Calculated properties

AlGa3N6Y2 (space group Cm, monoclinic) by r2SCAN => hole mass (harmonic mean over directions) 1.257 m_e
O6ScSr2Ta (space group Amm2, orthorhombic), +5.4% shear strain between [001] and [100] by PBEsol (remark: doubtful) => hole mass (harmonic mean over directions) 1.520 m_e